Simulation summary

An H atom (neighbours Ga at 1.72 Å (which has 4 O), Zn at 1.73 Å (3 O); nearest O at 2.73 and 2.75 Å) at interstitial H (charge -1; as H on metal; nearest metals Ga at 1.7 Å, Zn at 1.7 Å, Zn at 3.4 Å, In at 3.6 Å and Zn at 3.6 Å) in low-density a-InGaZnO$_4$ (ρ = 4.75 g/cm³) was studied in HSE06 on r2SCAN geometries (remark: such values missed their lab check, which had only other elements; a learned potential made the glass; usually not the lowest form at this charge), where its ²H quadrupole coupling constant C_Q equals 0.064 MHz and its electric-field-gradient (EFG) asymmetry η equals 0.39.

Y on Si's site in alpha-quartz SiO2 [P3221] (charge +1, spin 1, about C1 symmetry, nucleus: Si with 4 O at 1.60 to 1.66 Å, 1.66 Å from the atom with the most spin) was studied in DD-PBE0 on HSE06 geometries (remark: a lower, rearranged state exists), where its integrated spin magnetization in the atom's Voronoi volume equals 0.003 electrons.

the H-transfer step from adsorbed CH$_3$O to the Ru(10-15) surface, CH$_3$O* → HCHO* + H* was studied in harmonic transition-state theory on optB88-vdW//rev-vdW-DF2 (remark: the same calculation in rev-vdW-DF2 missed its lab check on barriers), where its log10 of the forward rate coefficient in s⁻¹ at 200 °C equals 6.9, its log10 of the forward rate coefficient in s⁻¹ at 300 °C equals 7.9, its log10 of the forward rate coefficient in s⁻¹ at 400 °C equals 8.5 and its 300 °C reverse rate constant per site at unit coverages, log10(k/s⁻¹) equals 6.6.

The ligand transfer F* + Ga(NMe2)3 → NMe2* + GaF(NMe2)2, which hands NMe2 to a top Hf atom (originally bonded to 5 F and 1 O) on amorphous HfO$_2$ surface with an F coverage of 6.7 nm⁻² (1.19 nm² cell) was studied in transition-state theory on RPBE//r2SCAN+rVV10 (remark: r2SCAN+rVV10 missed its lab check on barriers; a higher saddle may lie on the way; a lower path may exist; one patch of a glass that a learned potential made; the products lie above the transition state; the surface is metastable, as it has a lower form), where its lg(k/s⁻¹) at 150 °C, reactant already adsorbed equals -3.7, its lg(k/s⁻¹) at 250 °C, reactant already adsorbed equals -0.4 and its lg(k/s⁻¹) at 350 °C, reactant already adsorbed equals 1.8.